Calculated properties

When monoclinic InGaAl4B2P8 (Pm) is calculated with PBE, the electron band mass is 0.36 m_0.
When monoclinic MgGeO3 (C2/m) is calculated with PBE, the electron band mass is 0.30 m_0.
We ran PBEsol on triclinic Li8Se3SO16 (P1) and found that its electron band mass is 0.88 m_0.
When rhombohedral MgScGaO4 (R3m) is calculated with PBE, the electron band mass is 0.42 m_0.
We ran PBE+D4 on tetragonal Ga4AlAs5 (I-4) and found that its electron band mass is 0.04 m_0.
When monoclinic CsK3Pb2O6 (Pm) is calculated with PBE+D3, the electron band mass is 0.45 m_0.
We ran PBE on monoclinic Sn2PtS2Se4 (Cm) (remark: doubtful: the gap is so narrow that the bands may be inverted) and found that its electron band mass is 0.34 m_0.
We ran PBE+D3(BJ) on cubic Sr4H3F5 (P-43m) (remark: doubtful) and found that its electron band mass is 2.52 m_0.